{"formula": "orthorhombic Fe4CoPt2Ni", "sg": "Amm2", "case": "shear strain of +1.8% between the [001] and [010] directions", "xc": "PBEsol", "net magnetic moment [μB/atom]": 1.68}
{"formula": "orthorhombic SbFeCTe", "sg": "Pmn2_1", "case": "with the lattice vectors of RuFeCTe", "xc": "HSE06", "net magnetic moment [μB/atom]": 0.04}